Calculated properties

[r²SCAN] tetragonal BaCa2SbAs (P4mm, tetragonal) (remark: signs depend on the cell's orientation): SHG tensor component d31 = 22.2 pm/V, SHG tensor component d33 = -6.92 pm/V
[r2SCAN+rVV10] monoclinic BaAg2SiSe2S2 (C2, monoclinic): upper limit of the phonon spectrum = 530 cm⁻¹, frequency of the highest longitudinal optical (LO) mode at the Γ point = 530 cm⁻¹, phonon band centre = 170 cm⁻¹, ΘD from the first moment of the phonon DOS = 325 K, width of the largest phonon bandgap = 84 cm⁻¹, zero-point energy (ZPE) = 31.5 meV atom⁻¹
[r²SCAN] monoclinic ZnTiNb2O8 (P2, monoclinic): maximum longitudinal piezoelectric stress coefficient = 4.20 C/m², absolute value of the hydrostatic piezoelectric modulus dh = 1.2 pC/N, max. longitudinal piezo voltage constant g = 30.5 mV m/N, highest transverse thin-film piezoelectric coefficient e31,f = 6.00 C/m²
[r2SCAN+U+rVV10] triclinic V2Te2O7F2 (P-1, triclinic): average frequency weighted by the V partial VDOS = 347 cm⁻¹, average frequency weighted by the Te partial VDOS = 183 cm⁻¹, average frequency weighted by the O partial VDOS = 440 cm⁻¹, average frequency weighted by the F partial VDOS = 308 cm⁻¹
[r²SCAN] monoclinic Cu2ZnIn2S5 (Cm, monoclinic): NN Cu–S separation = 2.29 Å, NN Zn–S separation = 2.29 Å, NN In–S separation = 2.46 Å
[r2SCAN+U] MnSnTeO6 (P-31c) (remark: without LO-TO splitting): top zone-centre optical mode = 693 cm⁻¹
[r²SCAN] orthorhombic InSbS3 (Pnma, orthorhombic), XPS In 3d signal, reference: indium, in space group 139: binding energy relative to the valence band maximum = 443.49 eV, chemical shift of the core level = -0.41 eV, initial-state component of the XPS chemical shift = -1.24 eV, final-state contribution to the core-level shift = 0.83 eV
[r²SCAN] trigonal SrMg2P2 (P-3m1, trigonal), T = 300 K: phonon thermal conductivity (κph) = 7.4 W/mK, lattice thermal conductivity without isotope scattering = 7.6 W/mK, lattice thermal conductivity at a crystallite size of 100 nm = 4.5 W/mK, phonon thermal diffusivity = 4.6 mm²/s, isochoric volumetric heat capacity = 1.61 MJ/(m³ K), anharmonic phonon linewidth as a percentage of phonon frequency (weighted by heat capacity) = 1.1
[r2SCAN+rVV10] Rb2Ge2S5 (C2/c): rms displacement of S along the a axis at 298 K = 0.160 Å, root-mean-square displacement of sulfur atoms along b at 298 K = 0.159 Å, root mean square atomic displacement (S, ∥ c, 298 K) = 0.160 Å
[r2SCAN+U and HSE06] Zn2NiAsO6 (C2/c): strongest IR peak position = 405 cm⁻¹, integrated IR intensity (strongest peak) = 1289 km/mol, total IR intensity = 6111 km/mol, maximum polar LO phonon wavenumber = 788 cm⁻¹
[r²SCAN] tetragonal LaIrP (I4_1md, tetragonal): resistivity temperature coefficient α at 300 K = 0.36 % per K, electrical resistivity at 77 K = 19 μΩ·cm, 300 K resistivity of a 8 nm line along the most conductive of the three axes = 110 μΩ·cm, current-weighted average electron MFP ⟨ℓ⟩ at 300 K = 2.1 nm, Drude relaxation time at 300 K = 4.8 fs, electronic thermal conductivity from the Wiedemann–Franz law at 300 K = 7.3 W/mK
[r²SCAN] Sc3Ni2Si3 (Cmcm): one-dimensional r.m.s. amplitude of vibration of scandium atoms at 298 K = 0.073 Å, one-dimensional r.m.s. amplitude of vibration of nickel atoms at 298 K = 0.079 Å, one-dimensional r.m.s. amplitude of vibration of silicon atoms at 298 K = 0.073 Å